First-principles data

When Al1 Mo1 Zr1 (Imma) is calculated with r2SCAN meta-GGA, the calculated band-gap energy is 0.0 eV.
When bismuth antimonide (BiSb) (R3m) is calculated with r2SCAN+D4, the elastic shear modulus is 21 GPa and the E-modulus is 53 GPa.
We ran r2SCAN+U on Cd3 Co1 Fe8 O16 (P4̄m2) and found that its volume is 12 Å^3/atom.
We ran ensemble Monte Carlo (on r2SCAN's valleys corrected by HSE06) on Ga1 Ge1 O3 (P3̄1m) and found that its mean electron velocity over the first 50 nm of travel (E = 100 kV/cm) is 1.44 10⁷ cm/s and its drift velocity of electrons in an electric field of 100 kV/cm is 1.53 10⁷ cm/s.
We ran r2SCAN+rVV10 on As1 Nd3 Se2 (Immm) and found that its volume is 27 Å^3/atom.
We ran r2SCAN meta-GGA on Ba4In2Te2Se5 (Imm2) and found that its elastic shear modulus is 11 GPa and its E-modulus is 28 GPa.
When Al1 As3 Ba3 (Cmce) is calculated with r2SCAN meta-GGA, the elastic shear modulus is 20 GPa and the E-modulus is 50 GPa.
When delafossite LaCuO₂ (R3̄m) is calculated with HSE06 hybrid DFT, the calculated minimum direct energy gap is 3.94 eV.
We ran r2SCAN+rVV10 on In1 K1 S2 (P6₃/mmc) and found that its maximum acousto-optical figure of merit n⁶p²/(ρv³) for longitudinal sound waves is 2.02 10⁻¹⁵ s³/kg, its highest value of the Brillouin figure n⁷p²/(ρv) is 100 10⁻⁹ m² s/kg, its mean refractive index change per unit pressure is 1.48 10⁻³ per GPa and its maximum stress-optic coefficient is 7.76 per TPa.
We ran r2SCAN with independent particles and HSE06's gap, at 589 nm on calcium-ferrite-type CaGa₂O₄ (gap: HSE06, wavelength: 589, thickness: 500) and found that its index of refraction at λ = 589 nm (if hν is below the direct bandgap) is 1.934 and its birefringence Δn at 589 nm for a photon energy below the direct gap is 0.026.
When ordered In₀.₇₅Ga₀.₂₅N (Cm) is calculated with derived from AMSET without the carriers' screening of phonons (r2SCAN's bands fitted to HSE06's, with spin-orbit coupling), and from the phonons' Boltzmann equation (r2SCAN), the peak p-type ZT at 900 K with the lattice thermal conductivity scaled from 300 K is 0.112.
When Ag2ZnSiS4 (I-42m) is calculated with r2SCAN meta-GGA, the formation energy per atom is -0.6 eV atom⁻¹.
When Ho5 Li3 S8 (R3̄m) is calculated with r2SCAN meta-GGA, the volume is 20 Å^3/atom.
When Cd1 O3 Zn2 (Cc) is calculated with r2SCAN meta-GGA, the magnetic moment is 0.0 μB/atom.
We ran r2SCAN meta-GGA on Ag4 Cd1 Sr1(010) (Cmmm) and found that its surface energy is 0.8 J/m².
When N2 O3 Zr8 (C2/m) is calculated with r2SCAN meta-GGA, the bulk modulus K is 183 GPa.
We ran r2SCAN meta-GGA on Cu8 Ni4 Y1(310) (I4/mmm) (non-spin-polarized) and found that its surface energy is 1.9 J/m².
When ordered Hf₀.₅Zr₀.₅W₂ (F4̄3m) is calculated with the Boltzmann equation for a metal (on r2SCAN's electron-phonon coupling, with PBEsol's spin-orbit correction), the electron λ_mfp (300 K, r2SCAN, any SOC correction applied) is 16.4 nm, the phonon-limited electrical resistivity at 300 K is 11.24 μΩ cm, the r2SCAN resistivity of a square wire of width 8 nm at 300 K, including any spin-orbit correction is 30.7 μΩ cm, the Drude momentum relaxation time of electrons at 300 K in r2SCAN, with any spin-orbit coupling correction included is 21.3 fs, the r2SCAN electrical resistivity anisotropy ratio (max/min, including any SOC correction) is 1.00 and the phonon-limited resistivity at 300 K along the most conductive direction (r2SCAN, with any spin-orbit correction) is 11.24 μΩ cm.
We ran r2SCAN+rVV10 on B1 O2 Sc1 Se1 (Cmc2₁) and found that its formation energy per atom is -2.6 eV atom⁻¹.
When Be1 Mg1 O4 Zn2 (I4̄2m) is calculated with HSE06 hybrid DFT, the a-axis lattice thermal conductivity at 300 K (BTE, HSE06) is 31.28 W/m·K, the lattice contribution to the thermal conductivity along b at 300 K (Boltzmann transport, HSE06 hybrid functional) is 31.28 W/m·K, the BTE-predicted c-direction phonon thermal conductivity κ_ph at 300 K in HSE06 is 26.70 W/m·K, the phonon mean free path at which the normalized cumulative κ_L reaches 0.5 (BTE with HSE06, T = 300 K) is 80.9 nm, the isotopically pure mean κ_L at 300 K (HSE06, BTE) is 32.35 W/m·K and the Γ_4ph/Γ_total of heat-carrying modes (300 K, BTE, HSE06) is 4.0 %.
We ran AMSET without the carriers' screening of phonons (r2SCAN's bands fitted to HSE06's, with spin-orbit coupling) on ordered In₀.₇₅Al₀.₂₅P (I4̄2m) (temperature: 900, bands: hse06, carriers: holes, doping: 19) and found that its μ_p at 900 K from AMSET is 25 cm² V⁻¹ s⁻¹, its AMSET hole mobility along the second-best axis at 900 K is 25 cm² V⁻¹ s⁻¹, its fraction of hole scattering due to polar phonons in the pure crystal at 900 K is 89 %, its hole POP scattering rate at 900 K (undoped crystal) is 102.2 per ps, its hole mobility at p = 10¹⁹ cm⁻³ and 900 K (AMSET) is 21 cm² V⁻¹ s⁻¹ and its AMSET electrical conductivity at 900 K for a hole concentration of 10¹⁹ cm⁻³ is 34 S/cm.
We ran r2SCAN meta-GGA on bcc vanadium(211) and found that its E_vac − E_F is 3.9 eV. Experiment gives V (Im-3m) a work function of 4.3 eV (bulk).
We ran r2SCAN, with independent particles on YGeH (Cmcm) and found that its k_film(193 nm) is 2.18 and its film RI at 193 nm is 1.37.
When Co4 Fe2 Ga1 Si1(011̄5) (R3̄m) is calculated with r2SCAN meta-GGA, the E_vac − E_F is 4.6 eV.
When Nb1 O4 Si1 (I4₁/amd) is calculated with r2SCAN meta-GGA, the elastic shear modulus is 87 GPa and the E-modulus is 230 GPa.
We ran Boltzmann equation in the hybrid HSE06 on Ag2 Be1 Ge1 O4 (I4̄) and found that its coherence (tunnelling) conductivity normalised to total κ_L at 300 K (HSE06 + BTE) is 12.01 %, its lattice thermal conductivity anisotropy ratio κ_max/κ_min at 300 K (BTE, HSE06) is 1.39, its HSE06-BTE phonon thermal conductivity at 300 K, minimised over all directions is 1.74 W/m·K, its mean ratio of phonon linewidth to phonon frequency at 300 K from the Boltzmann equation with HSE06 force constants is 3.96 % and its directionally averaged HSE06 κ_L at 300 K is 2.18 W/m·K.
We ran r2SCANh on BeCdSi2As4 (I-4) and found that its formation energy per atom is -0.2 eV atom⁻¹.
When As1 Ga1 S1 Zn1 (R3m) is calculated with r2SCANh, the formation energy per atom is -0.7 eV atom⁻¹.
We ran r2SCAN meta-GGA on Ba2 O10 Ru3 (C2/m) and found that its magnetic moment is 0.0 μB/atom.
We ran r2SCAN+rVV10 on La3MgO (Pm-3m) and found that its orientationally averaged coefficient of linear thermal expansion α_L at 300 K from fully quasiharmonic r²SCAN calculations is 11.1 ppm/°C and its absolute ratio of negative- to positive-Grüneisen mode contributions to thermal expansion at 300 K, calculated with vdW-corrected r²SCAN is 0.00 %.
When Br2 Cr1 I4 Mn2 (C2/m) is calculated with r2SCAN meta-GGA, the density is 4.56 g/cm3, the E_compound − E_competing phases is 15 meV per atom and the E_coh per atom is 2.84 eV atom⁻¹.
We ran r2SCAN+U on Ca1 F6 Ni2(112̄0) (P3̄1m) and found that its surface energy is 0.8 J/m².